According to GFN1-xTB (tight binding), monoclinic N6 Sc1 Ti5 (space group C2/m) has a Voigt–Reuss–Hill shear modulus of 95.22 GPa, a Hill Young's modulus E_H of 246.7 GPa, an isotropic Poisson ratio (VRH) of 0.295, a longitudinal wave speed c_L in a polycrystal of 7.714 km/s, a transverse elastic wave velocity in the polycrystal of 4.158 km/s and a Θ_D (elastic) of 658.2 K.

According to v2-sregTM, tetragonal Ag2 Co3 Cu2 (space group I4mm) has a near-Fermi-level density of states (DOS, window half-width ≈ 0.2 eV) of 0.542 states/eV per atom, a spin polarization near the Fermi level of -52.49 % and a largest on-site spin moment of 1.846 μ_B.

According to EV93, rhombohedral Co5 Ir2 (space group R-3m) has a near-Fermi-level density of states (DOS, window half-width ≈ 0.2 eV) of 1.176 states/eV per atom, a spin polarization near the Fermi level of -39.86 % and a largest on-site spin moment of 1.802 μ_B.

At the OFR2 level, cubic Co2 In1 Mn1 (space group Fm-3m) shows an average volume per atom of 13 A^3/atom.

At the MACE-MPA-0 (machine-learned potential) level, monoclinic Co2 Pt3 (space group C2/m) shows an incompressibility of 246 GPa.

At the MACE-MPA-0 (machine-learned potential) level, Ti5WMn4 (space group P4/mmm) shows an elastic stiffness c44 of 42.60 GPa, an isotropic Poisson ratio (VRH) of 0.359, a longitudinal wave speed c_L in a polycrystal of 5.488 km/s, a transverse elastic wave velocity in the polycrystal of 2.571 km/s and a Θ_D (elastic) of 359.1 K.

According to r²SCAN, ZnS (space group P63mc) (+2.25% uniaxial strain along [1-100], other dimensions held) has a theoretical direct gap E_g,dir of 2.581 eV. In the lab, unstrained ZnS (sphalerite, F-43m) shows a band gap of 3.6 eV (at Γ).

According to GGA-PBEsol, monoclinic I1 K1 O2 (space group C2/c) has a mean K-site bond distance (CN = 6) of 2.741 Å.